We ran r²SCAN on orthorhombic cadmium zirconate (Pnma) and found that its ΔE<sub>f</sub> is -2.71 eV per atom.